Computed values

We ran LDA on Sn substituting for Ga in GaAl2N3 (P3m1) (1 in 4) (remark: doubtful) and found that its net μ_spin per cell is 0.411 μB and its largest single-site spin moment (m_max) is 0.030 μB.